Computed values

Crystal & Space group & Theory & Remark & Result \\
\hline
rhombohedral CdGaPSe & R3m & r²SCAN & - & hole mass (harmonic mean over directions) 0.220 m_e \\
rhombohedral ZnB2GeO6 & R-3 & PBEsol & doubtful & hole mass (harmonic mean over directions) 1.913 m_e \\
monoclinic BeCuGaTe3 & Cm & r²SCAN & doubtful & hole mass (harmonic mean over directions) 0.273 m_e \\
La2Mn2O3S2 & I4/mmm & LDA & doubtful & hole mass (harmonic mean over directions) 2.114 m_e \\
monoclinic Zn2CdHgS3Se & Pm & PBEsol & - & hole mass (harmonic mean over directions) 0.209 m_e; shear modulus (Hill average) 22.64 GPa; Young's modulus (Hill average) 60.87 GPa; highest zone-centre vibration of the computed cell 313.4 cm⁻¹; energy of mixing from Cd3HgS3Se and Zn3HgS3Se in the Pm structure -5.224 meV/atom; Poisson's ratio (Hill average) 0.344 \\
trigonal Al2GaP3Ge3S3 & P31m & rVV10 & - & hole mass (harmonic mean over directions) 0.362 m_e; shear modulus (Hill average) 21.83 GPa; Young's modulus (Hill average) 54.44 GPa; highest zone-centre vibration of the computed cell 409.4 cm⁻¹; energy of mixing from AlPGeS and GaPGeS in the P3m1 structure -4.434 meV/atom; Poisson's ratio (Hill average) 0.247 \\
rhombohedral RbLi2InCl6 & R-3 & HLE16 & doubtful & hole mass (harmonic mean over directions) 2.777 m_e \\
tetragonal Rb2TeBr4 & I4/mmm & PBEsol & doubtful & hole mass (harmonic mean over directions) 4.001 m_e \\
triclinic Cd2Si3GeO10 & P-1 & TASK & doubtful & hole mass (harmonic mean over directions) 3.149 m_e \\
Sr2TlInCl2Br4 & Pm & r²SCAN & - & hole mass (harmonic mean over directions) 2.318 m_e; highest zone-centre vibration of the computed cell 185.2 cm⁻¹; energy of mixing from SrInClBr2 and SrTlClBr2 in the P21/m structure -0.280 meV/atom \\
monoclinic Ag4Cd2Si2SeS7 & Pm & PBEsol & - & hole mass (harmonic mean over directions) 0.650 m_e; shear modulus (Hill average) 17.46 GPa; Young's modulus (Hill average) 48.05 GPa; highest zone-centre vibration of the computed cell 502.1 cm⁻¹; energy of mixing from Ag2CdSiS4 and Ag2CdSiSe4 in the Pmn21 structure 3.277 meV/atom; Poisson's ratio (Hill average) 0.376 \\
tetragonal Ba2In2O5 (barium indate) & P4/mmm & PBEsol & doubtful: the gap is so narrow that the bands may be inverted & hole mass (harmonic mean over directions) 0.846 m_e \\